| crystal | symmetry | system | functional | remark | result |
|---|---|---|---|---|---|
| Cs2ZnP2Se6 | P-1 | I substituting for Se (site 1 of 6), 1 in 24 | HSE06 hybrid DFT | - | calculated largest eigenvalue gap in the neighborhood of the Fermi level 1.348 eV; calculated energy gap between occupied and unoccupied states 1.057 eV; total spin moment per cell 1 Bohr magnetons; largest single-site spin moment (m_max) 0.260 Bohr magnetons |
| chalcopyrite AgInSe2 | I-42d | Nb substituting for In, 1 in 8 | DFT (PBEsol) | doubtful: the moment doesn't fit the electron count, so bands are partly filled on this k-mesh | total spin moment per cell 1.778 Bohr magnetons; largest single-site spin moment (m_max) 0.979 Bohr magnetons |
| rhombohedral Pt₃ZnMgSi | R3m, no. 160 | - | DFT (PBEsol) | - | D(E) averaged from about 0.4 eV below to about 0.4 eV above E_F 0.252 states/eV per atom; mixing energy relative to Mg₂Pt₃Si and Zn₂Pt₃Si in the R-3m structure -14.59 meV/atom |
| cubic Pb₂K₂O₃ | I2₁3, no. 199 | point defect F(O), on 1 of 12 sublattice sites | HSE06 hybrid DFT | doubtful: it includes the strain energy of another functional's geometry | ΔE_sub -0.65 eV |
| monoclinic W₃NbS₃Se₅ | Pm, no. 6 | point defect P(S) (site 2 of 3), on 1 of 6 sublattice sites | r2SCAN+rVV10 | - | D(E) averaged from about 0.4 eV below to about 0.4 eV above E_F 0.361 states/eV per atom |
| monoclinic Cd₄Te₃Se | Cm, no. 8 | - | r2SCAN meta-GGA | - | E_f -0.60 eV/atom |
| cubic Laves phase Os₂Th | - | point defect Va(Th)×, cell size N_atoms = 24 | mBEEF | - | D(E) averaged from about 0.4 eV below to about 0.4 eV above E_F 0.960 states/eV per atom |
| rhombohedral HgCd₆S₆Se | R3m, no. 160 | point defect Va(Cd)× (site 4 of 6), cell size N_atoms = 42 | r2SCAN meta-GGA | doubtful | total spin moment per cell 0.136 Bohr magnetons; largest single-site spin moment (m_max) 0.233 Bohr magnetons |
| monoclinic Ga₂Zn₂YSr | C2/m, no. 12 | point defect La(Sr), on 1 of 4 sublattice sites | r2SCAN meta-GGA | - | ΔE_sub -0.27 eV |
| tetragonal Ga₂MoTi₃ | P4/mmm, no. 123 | (110)-oriented surface, slab thickness = 4.5 Å | r2SCAN+SOC | - | work function φ 4.67 eV |
| tetragonal Cs₂SbOF₅ | I4mm, no. 107 | (100)-oriented surface, slab thickness = 6.3 Å | PBEsol+D3(BJ) | - | calculated direct gap E_g,dir 3.601 eV |
| rhombohedral SnZrHfS₆ | R3, no. 146 | freestanding sheet, 1-layer | rVV10 | - | E_f -1.16 eV/atom |
| Nb2MoN3 | P-6m2 | O substituting for N (site 2 of 3), 1 in 24 | HISS | doubtful: the cells may differ in a second way, such as a distortion that only some of them made, so their differences needn't come from the stated change | D(E) averaged from about 0.4 eV below to about 0.4 eV above E_F 0.232 states/eV per atom |
| scheelite rubidium perrhenate | - | (001)-oriented surface, slab thickness = 9.7 Å | GW (G0W0 from r2SCAN) | - | calculated direct gap E_g,dir 8.501 eV |
| Ni4Cu3Zn | I4/mmm | - | HSE06 hybrid DFT | doubtful: it includes the strain energy of another functional's geometry | E_f 0.06 eV/atom |
| tetragonal InPdCa₂ | P4/mmm, no. 123 | point defect Hg(In), on 1 of 8 sublattice sites | HSEsol | - | D(E) averaged from about 0.4 eV below to about 0.4 eV above E_F 0.406 states/eV per atom |
| orthorhombic W₆NbTa₅ | Immm, no. 71 | (001)-oriented surface, slab thickness = 20.4 Å | DFT-LDA | - | work function φ 4.59 eV |
| UNi2As2 | P4/nmm | - | BEEF-vdW | - | net magnetic moment μ 0.48 Bohr magnetons per atom |
| monoclinic AgCsSiAs₂ | C2/m, no. 12 | point defect Va(Ag)×, cell size N_atoms = 30 | DD-RSH-CAM | doubtful | total spin moment per cell 1 Bohr magnetons |
| hexagonal In₃Zr₅ | P6₃/mcm, no. 193 | - | DFT-LDA | - | D(E) averaged from about 0.4 eV below to about 0.4 eV above E_F 1.076 states/eV per atom |
| U3Fe2NiAl3 | P-62m | - | DFT (PBEsol) | doubtful | lattice parameter a 6.544 Å; lattice constant c 3.897 Å |
| MnGa4Al | I4/mcm | neutral O interstitial, 24-atom cell | r2SCAN meta-GGA | - | D(E) averaged from about 0.4 eV below to about 0.4 eV above E_F 0.452 states/eV per atom; spin polarization near E_F -27.81 %; largest single-site spin moment (m_max) 2.185 Bohr magnetons |
| rhombohedral Ni₃RuSi₄ | R3, no. 146 | - | r2SCAN meta-GGA | - | lattice parameter a 6.354 Å; lattice constant c 7.909 Å |
| orthorhombic BiPd₂Ba₅ | Fmmm, no. 69 | point defect Bi(Pd)×, supercell size: 32 atoms, reference: pure elements | BLYP | doubtful: it includes the strain energy of another functional's geometry | defect formation energy -0.40 eV |